Calculated properties

r²SCAN+rVV10 gives Tl8HgS4 in #166 a calculated band gap of 0.0 eV.
hybrid DFT (HSE06) gives NaLiNb2O4 in P-3m1 a calculated band gap of 2.4 eV.
hybrid DFT (HSE06) predicts that CsBeMnSe3 in #63 has a calculated band gap of 0.0 eV.
hybrid DFT (HSE06) gives SrHf2S4 in #63 a calculated band gap of 0.0 eV.
DFT (r2SCAN) predicts that La2Y2Au3 in I213 has a calculated band gap of 0.0 eV.
hybrid DFT (HSE06) gives C12H13N7O3 in #2 a calculated band gap of 3.4 eV.
GW (G₀W₀@r²SCAN) gives SnPO3F in #14 a calculated band gap of 5.9 eV.
DFT (r2SCAN) gives Na2MoO4 in #70 a calculated band gap of 4.6 eV. In the lab, Na2MoO4 (Fd-3m) shows an optical gap of 4.57 eV (absorption edge from [F(R)hv]^2 plot, UV-Vis diffuse reflectance).
hybrid DFT (HSE06) predicts that Sr3Hf2VO9 in #12 has a calculated band gap of 2.7 eV.
DFT (r2SCAN) gives Y12Co6Zn in #204 a calculated band gap of 0.0 eV.
hybrid DFT (HSE06) predicts that Hg2SnBr6 in #2 has a calculated band gap of 2.4 eV.
hybrid DFT (HSE06) predicts that LiZrO(PO4) in #15 has a calculated band gap of 6.2 eV.